First-principles data

YHOSe(010) surface (#11), film thickness 13.8 Å by PBEsol => surface energy 0.71 J/m^2